Computed values

Calculations on the reaction Ge2H6(g) → GeH3* + GeH3* (dissociative adsorption; the two halves go to facing atoms of two dimer rows) at whichever two nearby dimer atoms give the lowest path (bare Ge and bare Ge) on clean Si(001)-2×1, with its top two layers of Ge (2.36 nm² cell) with r²SCAN+rVV10 yield a Ge-Ge distance at the transition state (a bond that the reaction forms, shorter of two) of 2.72 Å, a Ge-Ge distance at the transition state (a bond that the reaction forms, longer of two) of 2.89 Å, a Ge-Ge distance at the transition state (a bond that the reaction breaks) of 2.68 Å and a lower bound on the transition state's imaginary frequency of 116 cm-1.
With r²SCAN+rVV10, we obtain for the reaction GeH4 → GeH3* + H* on Ge(100) (2×1) reconstructed surface with every dimer atom capped by one H (surface cell area 1.28 nm²) a Ge-Ge distance at the transition state (a bond that the reaction forms) of 3.68 Å, a H-Ge distance at the transition state (a bond that the reaction forms) of 1.90 Å, a Ge-H distance at the transition state (a bond that the reaction breaks) of 1.57 Å and a lower bound on the transition state's imaginary frequency of 94 cm-1.